Relaxed structures from a DFT study of these cases:
- Si on Ga's site with added H near the interface of Si3N4 on the polar faces of GaN
- Si on Ga's site near the interface of Si3N4 on the polar faces of GaN

They can include metastable forms and reference structures, such as a clean host or a free molecule. Learned potentials proposed many of the starting structures, and made any amorphous part.

A periodic cell (Ga74H22N146Si51, charge +2), relaxed in r2SCAN:
293
Lattice="11.4786 0 0 -0.4415 11.4701 0 -0.2932 -0.2245 23.9293" pbc="T T T"
H 7.24 10.304 0.027
N 10.158 1.232 0.449
N 0.032 6.63 0.546
N 9.182 4.404 0.69
N 6.992 1.968 0.807
N 3.839 2.715 0.844
N 0.761 3.567 0.842
N 6.128 4.982 0.768
N 2.166 8.858 0.838
N 10.537 9.637 0.79
N 4.303 11.092 0.786
N 1.684 0.434 0.85
N 3.056 5.777 0.876
N 8.303 7.355 0.933
N 5.263 8.079 0.903
N 7.415 10.405 1.016
Ga 8.736 2.501 1.254
Ga 10.133 7.84 1.348
Ga 9.23 10.974 1.317
Ga 0.401 1.68 1.362
Ga 5.69 3.174 1.413
Ga 10.948 4.875 1.422
Ga 4.751 6.263 1.419
Ga 1.783 7.031 1.367
Ga 0.84 10.184 1.388
Ga 6.529 0.275 1.452
Ga 3.372 0.902 1.458
Ga 2.581 4.085 1.469
Ga 7.843 5.56 1.462
Ga 3.916 9.339 1.497
Ga 6.997 8.616 1.562
N 0.353 1.744 3.345
N 8.795 2.509 3.28
N 10.964 4.834 3.347
N 10.104 7.848 3.317
N 9.217 10.941 3.303
N 6.532 0.199 3.41
N 3.472 0.951 3.412
N 5.652 3.264 3.378
N 2.567 4.004 3.418
N 7.873 5.55 3.388
N 4.814 6.319 3.397
N 1.691 7.092 3.359
N 3.908 9.366 3.421
N 0.814 10.125 3.369
N 7.001 8.615 3.47
Ga 1.679 0.454 3.982
Ga 10.088 1.239 3.99
Ga 7.011 2 3.957
Ga 3.9 2.737 4.027
Ga 0.799 3.512 3.997
Ga 9.208 4.27 3.986
Ga 6.102 5.032 4.023
Ga 3.022 5.81 3.981
Ga -0.052 6.603 4.012
Ga 8.348 7.336 4.011
Ga 2.12 8.863 4.021
Ga 10.528 9.65 3.967
Ga 7.454 10.429 4.005
Ga 5.229 8.086 4.058
Ga 4.342 11.161 4.054
N 7.005 1.992 5.939
N 10.525 9.652 5.938
N 1.684 0.461 5.967
N 10.089 1.226 5.964
N 3.9 2.746 5.986
N 0.803 3.515 5.965
N 9.213 4.281 5.952
N 6.116 5.036 5.976
N 3.018 5.81 5.96
N -0.066 6.584 5.97
N 8.338 7.345 5.963
N 5.229 8.099 6.003
N 2.127 8.877 5.984
N 7.451 10.415 5.969
N 4.34 11.165 6.006
Ga 6.557 0.214 6.59
Ga 3.442 0.97 6.615
Ga 0.375 1.735 6.616
Ga 8.76 2.494 6.583
Ga 5.671 3.246 6.59
Ga 2.575 4.024 6.591
Ga 10.978 4.794 6.591
Ga 7.882 5.559 6.568
Ga 4.782 6.302 6.592
Ga 1.707 7.087 6.592
Ga 10.099 7.88 6.571
Ga 7.006 8.627 6.575
Ga 3.896 9.376 6.602
Ga 0.804 10.156 6.606
Ga 9.213 10.915 6.6
N 7.882 5.582 8.53
N 10.104 7.904 8.532
N 7.007 8.624 8.544
N 6.546 0.201 8.563
N 3.437 0.97 8.584
N 0.383 1.734 8.604
N 8.76 2.499 8.55
N 5.664 3.244 8.555
N 2.574 4.019 8.562
N 10.991 4.807 8.57
N 4.785 6.293 8.553
N 1.703 7.092 8.565
N 3.896 9.362 8.554
N 0.805 10.15 8.6
N 9.214 10.907 8.58
Ga 9.201 4.298 9.123
Ga -0.076 6.618 9.119
Ga 8.351 7.365 9.115
Ga 5.235 8.085 9.125
Ga 10.086 1.225 9.191
Ga 6.99 1.984 9.182
Ga 3.894 2.752 9.211
Ga 0.832 3.517 9.23
Ga 6.125 5.023 9.152
Ga 3.015 5.795 9.176
Ga 2.139 8.876 9.193
Ga 10.534 9.662 9.242
Ga 7.438 10.408 9.178
Ga 4.318 11.152 9.163
Ga 1.696 0.447 9.271
N 10.067 1.213 11.144
N 9.2 4.342 11.058
N 6.152 5.01 11.117
N 2.985 5.806 11.142
N -0.166 6.753 11.116
N 8.498 7.431 11.094
N 5.272 8.047 11.072
N 4.272 11.104 11.105
N 6.992 1.972 11.16
N 3.887 2.761 11.181
N 0.817 3.551 11.242
N 2.158 8.851 11.175
N 7.421 10.402 11.156
N 1.683 0.408 11.269
N 10.505 9.581 11.349
Ga 6.466 0.172 11.713
Ga 8.774 2.551 11.695
Ga 10.946 4.871 11.651
Ga 7.888 5.619 11.72
Ga 4.795 6.264 11.701
Ga 1.68 7.087 11.706
Si 10.086 7.895 11.735
Ga 7.013 8.607 11.695
Ga 3.96 9.299 11.729
Ga 5.667 3.226 11.775
Ga 3.471 0.957 11.863
Ga 0.34 1.717 11.859
Ga 2.599 4.043 11.919
Ga 9.101 10.989 11.886
Ga 0.921 10.091 11.999
H 3.691 1.089 13.44
H 0.213 1.534 13.396
N 6.092 0 13.545
N 8.961 2.944 13.545
N 10.025 7.772 13.482
N 10.821 5.185 13.593
N 8.103 5.776 13.635
N 4.988 6.122 13.602
N 6.995 8.274 13.571
N 4.087 8.716 13.738
N 2.897 4.37 13.816
N 1.5 7.029 13.75
N 9.028 -0.022 13.929
N 5.55 3.143 13.864
H 1.982 6.116 13.932
H -0.013 4.493 14.029
N 1.48 9.704 13.96
H 6.518 3.401 14.093
Si 9.149 4.553 14.093
Si 8.395 7.417 14.133
H 4.317 9.659 14.099
Si 5.509 7.617 14.198
Si -0.25 6.794 14.274
Si 4.543 4.665 14.367
H 0.447 2.629 14.462
Si 2.46 8.38 14.513
H 9.318 10.955 14.496
Si 5.601 1.33 14.588
Si 6.955 11.177 14.613
Si 8.843 1.707 14.71
N 0.544 3.38 15.152
N 7.261 1.378 15.266
Si 2.166 3.877 15.292
Si 0.875 10.555 15.262
N 1.526 0.763 15.483
N 10.661 10.616 15.686
N 3.366 2.721 15.82
N 9.209 4.316 15.753
N 8.507 7.894 15.813
N 4.657 0.447 15.896
N 10.101 1.815 15.906
N 5.72 7.644 15.902
N 6.59 10.172 15.914
N -0.393 6.801 15.992
N 4.696 4.829 16.086
Si 10.611 3.435 16.189
N 2.833 8.025 16.16
Si -0.102 0.78 16.284
Si 3.018 1.156 16.27
H 9.037 5.093 16.379
N 1.942 5.261 16.378
Si 7.059 8.598 16.437
Si 9.804 7.595 16.908
Si 4.404 7.917 16.913
N 1.291 9.988 16.891
Si 5.279 10.862 16.926
Si 4.528 3.332 16.978
H 6.433 2.074 17.076
Si 3.438 5.39 17.208
Si 0.493 5.738 17.164
Si -0.358 10.185 17.317
N 4.255 9.567 17.523
N 11.077 4.204 17.611
Si 2.522 9.156 17.626
N 5.685 2.355 17.713
H 6.817 6.031 17.827
N 2.581 1.347 17.909
N 10.301 8.907 17.948
N -0.132 0.306 18.003
N 9.398 6.424 18.071
N 4.064 6.692 18.099
N 7.103 8.763 18.144
N 6.85 0.117 18.169
N 3.471 3.988 18.178
H 2.058 0.599 18.339
N 0.604 6.748 18.574
H 8.718 2.134 18.725
Si 7.927 5.978 18.793
Si 2.667 2.715 18.938
Si 7.376 10.361 18.884
N 9.657 2.197 19.109
Si 10.063 3.876 19.064
Si 5.899 1.27 19.158
N 8.361 4.416 19.336
N 2.11 8.84 19.34
Si 10.371 0.678 19.428
Si 10.567 6.506 19.372
N 8.984 10.669 19.499
Si 6.509 8.118 19.721
Si 10.106 9.289 19.66
Si 4.283 6.267 19.835
N 4.975 -0.082 19.947
Si 1.605 7.258 19.948
N 1.303 3.016 19.97
N 3.835 2.279 20.094
N 10.938 4.973 20.07
N 5.426 4.89 20.157
N 7.502 6.849 20.24
N 2.566 5.85 20.263
N 9.895 7.759 20.315
N 4.899 7.916 20.265
N 6.645 9.747 20.315
N 6.409 2.465 20.366
Si 7.119 4.03 20.443
N 2.143 0.313 20.503
Si 1.131 4.643 20.621
N -0.027 9.881 20.601
Si 1.72 10.058 20.594
Si 3.778 0.727 20.799
Si 4.899 3.356 20.756
Si 4.782 9.728 20.809
N 10.991 0.926 21.139
Si 1.131 1.588 21.064
H -0.386 10.696 21.118
Si 8.694 7.359 21.476
H 0.165 8.224 21.52
N 0.703 7.358 21.555
N 3.139 9.87 21.68
Si 7.262 10.087 21.921
N 8.365 0.278 22.147
N 7.362 4.299 22.177
N 0.776 4.823 22.325
N 8.206 8.737 22.318
N 4.514 3.63 22.41
N 9.549 6.017 22.362
N 5.531 10.14 22.405
H 7.562 0.819 22.492
N 4.08 0.935 22.472
Si 9.802 1.253 22.508
N 1.676 2.294 22.543
N 10.121 3.028 22.521
H 5.488 6.114 22.562
Si -0.162 6.23 22.654
Si 8.968 4.389 22.843
Si 5.783 4.719 22.948
Si 0.38 3.346 23.049
Si 4.053 10.823 22.966
Si 3.429 2.4 23.053
H 1.933 8.634 23.745
H 10.176 9.397 23.697
H 5.007 7.908 23.812
H 7.953 7.283 23.851

A periodic cell (Ga74H22N146Si51, charge +2), relaxed in r2SCAN:
293
Lattice="11.4786 0 0 -0.4415 11.4701 0 -0.2932 -0.2245 23.9293" pbc="T T T"
H 7.247 10.297 0.029
N 10.159 1.232 0.448
N 0.033 6.63 0.547
N 9.184 4.404 0.69
N 6.993 1.966 0.81
N 3.84 2.713 0.845
N 0.763 3.566 0.842
N 6.132 4.98 0.771
N 2.169 8.857 0.839
N 10.539 9.636 0.791
N 4.304 11.09 0.787
N 1.687 0.433 0.851
N 3.058 5.775 0.878
N 8.304 7.354 0.936
N 5.265 8.078 0.905
N 7.418 10.402 1.018
Ga 8.739 2.499 1.253
Ga 10.135 7.84 1.35
Ga 9.232 10.973 1.319
Ga 0.403 1.679 1.361
Ga 5.691 3.172 1.413
Ga 10.95 4.874 1.422
Ga 4.753 6.261 1.42
Ga 1.785 7.03 1.367
Ga 0.843 10.183 1.389
Ga 6.53 0.272 1.452
Ga 3.374 0.901 1.459
Ga 2.583 4.083 1.47
Ga 7.846 5.559 1.464
Ga 3.918 9.338 1.499
Ga 6.999 8.614 1.565
N 0.356 1.741 3.346
N 8.798 2.505 3.28
N 10.967 4.831 3.347
N 10.106 7.846 3.319
N 9.219 10.937 3.306
N 6.535 0.194 3.412
N 3.475 0.947 3.414
N 5.654 3.26 3.379
N 2.57 4 3.418
N 7.876 5.547 3.39
N 4.816 6.316 3.398
N 1.693 7.09 3.359
N 3.91 9.363 3.424
N 0.817 10.123 3.37
N 7.003 8.612 3.474
Ga 1.682 0.45 3.985
Ga 10.092 1.236 3.991
Ga 7.014 1.995 3.957
Ga 3.901 2.732 4.028
Ga 0.802 3.508 3.999
Ga 9.212 4.266 3.985
Ga 6.103 5.028 4.022
Ga 3.023 5.806 3.98
Ga -0.05 6.599 4.011
Ga 8.351 7.333 4.014
Ga 2.121 8.861 4.023
Ga 10.532 9.648 3.97
Ga 7.457 10.426 4.008
Ga 5.23 8.083 4.062
Ga 4.344 11.157 4.057
N 7.01 1.985 5.94
N 10.531 9.648 5.941
N 1.688 0.456 5.971
N 10.095 1.22 5.967
N 3.902 2.74 5.988
N 0.806 3.509 5.967
N 9.217 4.274 5.951
N 6.118 5.03 5.975
N 3.018 5.805 5.958
N -0.064 6.579 5.968
N 8.342 7.341 5.967
N 5.23 8.095 6.009
N 2.129 8.873 5.985
N 7.455 10.409 5.975
N 4.343 11.159 6.01
Ga 6.559 0.208 6.592
Ga 3.445 0.963 6.62
Ga 0.381 1.729 6.621
Ga 8.765 2.487 6.583
Ga 5.673 3.238 6.587
Ga 2.577 4.02 6.593
Ga 10.982 4.79 6.592
Ga 7.885 5.551 6.562
Ga 4.781 6.294 6.59
Ga 1.709 7.083 6.593
Ga 10.106 7.875 6.572
Ga 7.007 8.621 6.578
Ga 3.894 9.372 6.607
Ga 0.809 10.152 6.615
Ga 9.219 10.909 6.603
N 8.765 2.488 8.55
N 7.886 5.57 8.523
N 4.781 6.281 8.55
N 10.111 7.9 8.533
N 6.549 0.191 8.569
N 3.444 0.961 8.592
N 0.391 1.726 8.611
N 5.668 3.233 8.551
N 2.577 4.013 8.563
N 10.996 4.802 8.569
N 1.704 7.087 8.559
N 7.008 8.616 8.556
N 3.893 9.356 8.56
N 0.81 10.146 8.612
N 9.221 10.9 8.585
Ga 9.209 4.289 9.117
Ga 6.125 5.013 9.139
Ga -0.067 6.614 9.133
Ga 8.362 7.35 9.097
Ga 5.224 8.071 9.113
Ga 10.093 1.219 9.195
Ga 6.995 1.977 9.182
Ga 3.897 2.747 9.21
Ga 0.836 3.512 9.235
Ga 3.005 5.792 9.185
Ga 2.135 8.861 9.215
Ga 7.446 10.407 9.174
Ga 4.321 11.141 9.174
Ga 1.705 0.441 9.286
Ga 10.542 9.656 9.254
N 10.075 1.204 11.149
N 9.204 4.331 11.051
N 6.155 4.997 11.102
N 2.977 5.805 11.142
N -0.17 6.748 11.113
N 8.497 7.413 11.087
N 5.264 8.025 11.069
N 4.285 11.089 11.126
N 7 1.957 11.158
N 3.893 2.757 11.178
N 0.817 3.547 11.241
N 2.158 8.832 11.181
N 7.433 10.386 11.171
N 1.705 0.41 11.296
N 10.511 9.576 11.359
Ga 7.014 8.574 11.579
Ga 6.48 0.162 11.727
Ga 8.781 2.543 11.694
Ga 10.95 4.873 11.652
Ga 7.89 5.596 11.696
Ga 4.781 6.233 11.683
Si 10.093 7.887 11.741
Ga 3.946 9.278 11.738
Ga 5.674 3.216 11.769
Ga 1.674 7.069 11.813
Ga 3.497 0.962 11.857
Ga 0.349 1.719 11.869
Ga 2.595 4.049 11.928
Ga 9.121 10.983 11.895
Ga 0.95 10.084 12.036
H 0.201 1.538 13.404
H 3.873 1.146 13.465
N 8.947 2.963 13.537
N 10.003 7.768 13.483
N 6.128 -0.012 13.561
N 10.792 5.196 13.58
N 8.068 5.776 13.626
N 5.018 6.06 13.581
N 6.965 8.23 13.553
N 1.411 7.121 13.729
N 4.057 8.661 13.743
N 5.571 3.133 13.845
N 2.94 4.267 13.795
H 6.959 9.172 13.939
N 9.022 0.01 13.958
H -0.029 4.515 14.01
N 1.56 9.803 13.963
H 6.539 3.367 14.093
Si 9.147 4.569 14.082
H 4.271 9.591 14.138
Si 8.444 7.363 14.152
Si 5.401 7.536 14.23
Si -0.187 6.808 14.251
Si 4.546 4.607 14.356
Si 5.514 1.323 14.542
H 0.441 2.655 14.455
Si 2.375 8.331 14.497
H 9.325 11.006 14.528
Si 8.829 1.761 14.729
Si 6.963 11.285 14.678
N 0.542 3.406 15.143
N 7.232 1.439 15.287
Si 2.168 3.899 15.269
Si 0.891 10.6 15.257
N 1.514 0.806 15.496
N 9.201 4.329 15.742
N 10.666 10.64 15.673
N 3.372 2.727 15.834
N 8.49 7.894 15.806
N 4.636 0.432 15.894
N 10.094 1.842 15.913
N 5.702 7.651 15.902
N 6.596 10.163 15.89
N -0.398 6.802 15.982
N 4.706 4.823 16.077
Si 10.615 3.462 16.181
N 2.809 8.033 16.165
Si -0.108 0.803 16.286
Si 3.008 1.17 16.285
H 9.019 5.097 16.377
N 1.949 5.258 16.384
Si 7.049 8.59 16.46
Si 9.813 7.596 16.898
Si 4.374 7.917 16.918
N 1.289 10.02 16.888
Si 5.257 10.856 16.921
Si 4.536 3.332 16.983
H 6.42 2.056 17.06
Si 3.442 5.385 17.201
Si 0.499 5.753 17.151
Si -0.363 10.2 17.303
N 4.249 9.563 17.527
N 11.073 4.22 17.609
Si 2.505 9.162 17.614
N 5.685 2.343 17.712
H 6.81 6.038 17.831
N 2.579 1.352 17.924
N 10.295 8.919 17.933
N -0.144 0.316 18
N 9.389 6.436 18.065
N 4.069 6.685 18.097
N 6.844 0.103 18.154
N 3.486 3.992 18.186
N 7.097 8.759 18.151
H 2.046 0.608 18.35
N 0.6 6.758 18.569
H 8.725 2.145 18.699
Si 7.924 5.984 18.793
Si 2.669 2.725 18.943
Si 7.372 10.36 18.886
N 9.652 2.205 19.11
Si 10.064 3.883 19.059
Si 5.902 1.268 19.152
N 8.359 4.423 19.333
N 2.106 8.846 19.334
Si 10.365 0.685 19.427
Si 10.564 6.511 19.363
N 8.979 10.673 19.496
Si 10.105 9.294 19.649
Si 6.503 8.117 19.732
Si 4.279 6.265 19.833
N 4.975 -0.077 19.946
Si 1.601 7.264 19.943
N 1.299 3.023 19.968
N 3.827 2.287 20.107
N 10.934 4.981 20.068
N 5.427 4.891 20.161
N 7.5 6.852 20.244
N 2.561 5.855 20.26
N 9.892 7.765 20.307
N 4.893 7.916 20.267
N 6.641 9.748 20.316
N 6.409 2.465 20.362
Si 7.12 4.031 20.44
N 2.142 0.316 20.506
Si 1.127 4.649 20.619
N -0.03 9.886 20.591
Si 1.717 10.062 20.589
Si 3.777 0.73 20.799
Si 4.901 3.357 20.759
Si 4.777 9.73 20.809
N 10.989 0.93 21.137
Si 1.13 1.592 21.062
H -0.39 10.7 21.11
Si 8.697 7.364 21.475
H 0.16 8.228 21.517
N 0.7 7.364 21.553
N 3.136 9.873 21.677
Si 7.26 10.091 21.922
N 8.363 0.281 22.146
N 7.364 4.298 22.176
N 0.774 4.827 22.324
N 8.207 8.742 22.317
N 4.519 3.63 22.414
N 9.549 6.022 22.363
N 5.529 10.141 22.404
H 7.559 0.825 22.486
N 4.079 0.934 22.474
Si 9.802 1.256 22.507
N 1.677 2.297 22.542
N 10.122 3.031 22.522
H 5.493 6.115 22.566
Si -0.162 6.235 22.653
Si 8.97 4.392 22.842
Si 5.786 4.719 22.95
Si 0.382 3.349 23.049
Si 4.052 10.823 22.966
Si 3.43 2.401 23.053
H 1.935 8.633 23.746
H 10.177 9.397 23.699
H 5.01 7.907 23.814
H 7.955 7.28 23.854

A periodic cell (Ga74H22N146Si51, charge +2), relaxed in r2SCAN:
293
Lattice="11.4786 0 0 -0.4415 11.4701 0 -0.2932 -0.2245 23.9293" pbc="T T T"
H 7.236 10.3 0.029
N 10.157 1.233 0.45
N 0.031 6.63 0.549
N 9.181 4.405 0.693
N 6.989 1.967 0.81
N 3.837 2.714 0.848
N 0.76 3.567 0.844
N 6.128 4.981 0.774
N 2.164 8.857 0.84
N 10.535 9.636 0.791
N 4.301 11.091 0.788
N 1.683 0.434 0.852
N 3.055 5.775 0.879
N 8.301 7.354 0.936
N 5.261 8.078 0.905
N 7.413 10.403 1.018
Ga 8.735 2.5 1.256
Ga 9.227 10.973 1.318
Ga 0.399 1.68 1.364
Ga 5.688 3.172 1.418
Ga 10.947 4.874 1.425
Ga 4.749 6.262 1.423
Ga 1.781 7.03 1.37
Ga 10.131 7.84 1.35
Ga 0.838 10.183 1.389
Ga 6.527 0.273 1.454
Ga 3.37 0.901 1.461
Ga 2.58 4.084 1.474
Ga 7.843 5.559 1.467
Ga 3.914 9.338 1.499
Ga 6.995 8.614 1.564
N 0.35 1.742 3.347
N 8.792 2.506 3.281
N 10.962 4.831 3.35
N 10.101 7.845 3.319
N 9.214 10.938 3.304
N 6.529 0.196 3.412
N 3.47 0.948 3.415
N 5.649 3.261 3.382
N 2.564 4.002 3.421
N 7.87 5.547 3.391
N 4.81 6.316 3.4
N 1.689 7.089 3.361
N 3.905 9.363 3.423
N 0.811 10.122 3.369
N 6.997 8.612 3.472
Ga 1.676 0.45 3.984
Ga 10.085 1.236 3.991
Ga 7.008 1.996 3.96
Ga 3.896 2.733 4.031
Ga 0.796 3.509 4.001
Ga 9.206 4.267 3.988
Ga 6.098 5.029 4.027
Ga 3.019 5.807 3.985
Ga -0.055 6.601 4.014
Ga 8.345 7.333 4.014
Ga 2.117 8.861 4.023
Ga 10.525 9.647 3.969
Ga 7.451 10.426 4.008
Ga 5.226 8.083 4.062
Ga 4.339 11.157 4.057
N 7.002 1.987 5.942
N 10.521 9.647 5.939
N 1.68 0.455 5.969
N 10.085 1.221 5.965
N 3.896 2.741 5.992
N 0.8 3.511 5.97
N 9.208 4.276 5.954
N 6.111 5.032 5.98
N 3.013 5.805 5.964
N -0.071 6.58 5.971
N 8.334 7.341 5.965
N 5.224 8.094 6.006
N 2.123 8.871 5.985
N 7.447 10.41 5.972
N 4.336 11.158 6.008
Ga 6.553 0.208 6.593
Ga 3.437 0.961 6.616
Ga 0.371 1.728 6.616
Ga 8.757 2.489 6.584
Ga 5.668 3.242 6.59
Ga 2.57 4.021 6.595
Ga 10.972 4.792 6.591
Ga 7.878 5.556 6.569
Ga 4.777 6.298 6.597
Ga 1.702 7.083 6.596
Ga 10.095 7.875 6.575
Ga 7.001 8.621 6.579
Ga 3.89 9.37 6.607
Ga 0.8 10.149 6.611
Ga 9.21 10.909 6.604
N 7.876 5.576 8.53
N 10.1 7.899 8.533
N 7.001 8.618 8.546
N 6.54 0.193 8.567
N 3.432 0.959 8.586
N 0.377 1.725 8.604
N 8.756 2.491 8.551
N 5.661 3.238 8.557
N 2.569 4.015 8.572
N 10.983 4.803 8.569
N 4.776 6.287 8.559
N 1.697 7.085 8.565
N 3.888 9.353 8.557
N 0.8 10.141 8.603
N 9.21 10.899 8.583
Ga 9.194 4.293 9.123
Ga -0.08 6.615 9.13
Ga 8.347 7.36 9.118
Ga 5.229 8.08 9.131
Ga 10.08 1.217 9.193
Ga 6.988 1.975 9.182
Ga 3.892 2.739 9.197
Ga 0.818 3.51 9.217
Ga 6.12 5.019 9.151
Ga 3.005 5.798 9.186
Ga 2.131 8.865 9.209
Ga 7.435 10.4 9.181
Ga 4.312 11.139 9.168
Ga 1.69 0.436 9.275
Ga 10.531 9.654 9.251
N 10.061 1.205 11.147
N 9.193 4.333 11.056
N 6.147 5.004 11.118
N -0.178 6.746 11.112
N 8.488 7.424 11.093
N 5.265 8.037 11.078
N 4.268 11.09 11.111
N 6.987 1.963 11.161
N 3.89 2.74 11.18
N 0.804 3.541 11.236
N 2.976 5.801 11.163
N 2.151 8.835 11.176
N 7.418 10.395 11.158
N 1.677 0.399 11.27
N 10.501 9.573 11.352
Ga 6.462 0.161 11.713
Ga 8.771 2.545 11.698
Ga 10.935 4.875 11.653
Ga 7.886 5.616 11.722
Ga 4.795 6.258 11.703
Si 10.078 7.887 11.745
Ga 7.008 8.6 11.699
Ga 3.945 9.283 11.744
Ga 5.669 3.221 11.761
Ga 2.595 4.017 11.82
Ga 1.656 7.084 11.789
Ga 3.464 0.931 11.867
Ga 0.333 1.703 11.859
Ga 9.102 10.975 11.887
Ga 0.928 10.078 12.023
H 3.679 1.099 13.439
H 0.216 1.555 13.4
N 6.098 0.003 13.547
N 8.944 2.943 13.548
N 10.006 7.759 13.483
N 10.799 5.181 13.586
N 8.08 5.767 13.639
N 4.995 6.118 13.613
N 6.988 8.274 13.575
N 1.446 7.067 13.734
N 4.063 8.69 13.74
H 2.55 5.414 13.772
N 9.031 -0.024 13.933
N 5.552 3.145 13.872
N 2.904 4.439 13.852
H -0.027 4.5 14.009
N 1.53 9.765 13.959
H 6.534 3.386 14.067
Si 9.143 4.556 14.091
Si 8.392 7.411 14.132
H 4.261 9.631 14.12
Si 5.498 7.631 14.201
Si -0.199 6.803 14.25
Si 4.637 4.673 14.415
H 0.458 2.646 14.471
Si 2.398 8.328 14.492
H 9.325 10.956 14.498
Si 5.617 1.319 14.598
Si 6.961 11.167 14.614
Si 8.844 1.705 14.711
N 0.543 3.395 15.164
N 7.265 1.372 15.275
Si 0.892 10.582 15.256
Si 2.146 3.884 15.371
N 1.525 0.793 15.488
N 10.671 10.632 15.678
N 3.376 2.742 15.799
N 9.197 4.32 15.754
N 8.501 7.888 15.815
N 4.659 0.463 15.898
N 10.102 1.825 15.904
N 5.711 7.647 15.904
N 6.589 10.17 15.918
N -0.389 6.798 15.986
N 4.734 4.833 16.12
Si 10.598 3.448 16.194
N 2.817 8.024 16.166
Si -0.102 0.791 16.287
Si 3.022 1.172 16.263
H 9.032 5.106 16.372
N 1.958 5.266 16.412
Si 7.056 8.593 16.44
Si 9.81 7.593 16.897
Si 4.391 7.926 16.908
N 1.297 10.015 16.889
Si 5.279 10.864 16.929
Si 4.543 3.332 16.994
H 6.441 2.069 17.081
Si 3.457 5.399 17.236
Si 0.488 5.758 17.163
Si -0.354 10.192 17.309
N 4.25 9.575 17.519
N 11.077 4.214 17.613
Si 2.516 9.16 17.614
N 5.694 2.352 17.719
H 6.819 6.036 17.828
N 2.59 1.368 17.903
N 10.305 8.913 17.939
N -0.131 0.313 18.002
N 9.401 6.431 18.072
N 4.077 6.704 18.111
N 7.101 8.764 18.147
N 6.852 0.117 18.171
N 3.484 3.985 18.183
H 2.063 0.614 18.32
N 0.603 6.756 18.579
H 8.717 2.142 18.732
Si 7.93 5.985 18.793
Si 2.671 2.72 18.949
Si 7.378 10.361 18.884
N 9.659 2.204 19.109
Si 10.065 3.884 19.066
Si 5.907 1.268 19.166
N 8.362 4.423 19.339
N 2.111 8.846 19.336
Si 10.371 0.683 19.427
Si 10.566 6.512 19.374
N 8.986 10.673 19.496
Si 6.511 8.123 19.725
Si 10.11 9.293 19.651
Si 4.287 6.278 19.848
Si 1.605 7.266 19.948
N 4.979 -0.076 19.952
N 1.304 3.023 19.971
N 3.836 2.284 20.105
N 10.938 4.98 20.073
N 5.427 4.894 20.164
N 7.503 6.853 20.243
N 2.568 5.856 20.263
N 9.895 7.767 20.314
N 4.902 7.923 20.277
N 6.647 9.752 20.317
N 6.412 2.471 20.369
Si 7.121 4.038 20.446
N 2.145 0.32 20.498
Si 1.13 4.649 20.624
N -0.025 9.886 20.594
Si 1.721 10.064 20.587
Si 3.779 0.729 20.804
Si 4.902 3.36 20.763
Si 4.784 9.732 20.813
N 10.992 0.93 21.139
Si 1.131 1.591 21.065
H -0.386 10.696 21.116
Si 8.696 7.365 21.478
H 0.166 8.229 21.521
N 0.704 7.363 21.558
N 3.139 9.878 21.677
Si 7.263 10.092 21.924
N 8.365 0.283 22.147
N 7.362 4.303 22.181
N 0.777 4.827 22.328
N 8.206 8.741 22.321
N 4.516 3.632 22.416
N 9.549 6.022 22.364
N 5.532 10.145 22.407
H 7.562 0.824 22.493
N 4.079 0.937 22.477
Si 9.802 1.256 22.509
N 1.677 2.297 22.544
N 10.122 3.031 22.523
H 5.489 6.117 22.569
Si -0.162 6.234 22.657
Si 8.969 4.393 22.846
Si 5.784 4.721 22.954
Si 4.053 10.825 22.969
Si 3.428 2.402 23.057
Si 0.381 3.349 23.051
H 1.931 8.632 23.747
H 10.173 9.396 23.699
H 5.004 7.905 23.814
H 7.951 7.28 23.854
